First-principles data

compound  case  method  remark  result
amorphous SiO₂ surface carrying 4.1 × 10¹⁴ OH/cm²  band of the symmetric C-H stretch of CH3 bonded to N (3 modes per cell) at the reacting site before the step O-H* + O-Hf(NEtMe)3* → (O)2Hf(NEtMe)2* + HNEtMe (earlier: Hf(NEtMe)4 binds at O-H and loses NEtMe as HNEtMe), 1.5 nm² surface cell  rev-vdW-DF2  not checked against measurements; one small patch, and a learned potential made the glass  infrared intensity per cell for polarization perpendicular to the surface 80 km/mol
4H-SiC(0001), with one H on each top Si atom  band of the symmetric Si-C stretch of CH3 bonded to Si (one mode per cell) at the reacting site after the step Si-H* + SiMe3(NMe2) → Si-SiMe3* + HNMe2, 1.0 nm² cell  GGA-PBEsol  not checked against measurements; the product may have lower forms; rough, from few k-points  total in-plane IR intensity per cell (both components added) 0.0 km/mol
otherwise H-covered Si(001)-2×1  band of the Si-H stretch of SiH bonded to two Si (one mode per cell) at the reacting site after the step Cl* + H* → HCl(g) (with both atoms from the first of two neighbouring top atoms that aren't dimerised (SiH-Cl and SiH-H); each site atom also has an outer H), 2.4 nm² cell  GGA-PBEsol  not checked against measurements; the product may have lower forms  infrared intensity per cell for polarization perpendicular to the surface 11 km/mol
hydroxylated monoclinic HfO2(-111), with 2.3 terminal OH, 2.3 bridging OH and 2.3 H2O per nm²  band of the Hf-O stretch of OH bonded to Hf (3 modes per cell), 1.3 nm² cell  GGA-PBEsol  not checked against measurements; less sure, as it couples to atoms that were held  infrared intensity per cell for polarization perpendicular to the surface 34 km/mol
amorphous Al₂O₃ surface carrying 7.2 × 10¹⁴ OH/cm²  band of the O-H stretch of OH bonded to Al (one mode per cell) at the reacting site before the step O-H* + SiMe3(NMe2) → O-SiMe3* + HNMe2, 1.1 nm² surface cell  GGA-PBEsol  not checked against measurements; one small patch, and a learned potential made the glass  infrared intensity per cell for polarization perpendicular to the surface 6.2 km/mol
amorphous Si3N4 with 4.3 F and 4.3 NH per nm²  band of the antisymmetric Si-N stretch of NH bonded to two Si (mixed with the bend of NH bonded to two Si; one mode per cell), 1.2 nm² surface cell  r2SCAN+rVV10  not checked against measurements; one small patch, and a learned potential made the glass  infrared intensity per cell for polarization perpendicular to the surface 0.3 km/mol
H-passivated Si₀.₅Ge₀.₅(100)-2×1 surface with one H atom per dimer atom  band of the bend of GeH bonded to three Si (2 modes per cell) at the reacting site after the step Si-H* + MoO2Cl2 → Si-MoO2Cl* + HCl, 1.2 nm² surface cell  GGA-PBEsol  not checked against measurements; one random arrangement of the alloy; the product may have lower forms; rough, from few k-points  total in-plane IR intensity per cell (both components added) 500 km/mol
AlN(10-10) passivated with one NH₂ group on every outermost Al and one H atom on every outermost N  band of the bend of NH bonded to Al and Hf (the lower in wavenumber of 2 such; one mode per cell) at the reacting site after the step N-H* + HfCl4 → N-HfCl3* + HCl, 0.9 nm² surface cell  r2SCAN+rVV10  not checked against measurements; noisy force constants; the product may have lower forms  infrared intensity per cell for polarization perpendicular to the surface 6.3 km/mol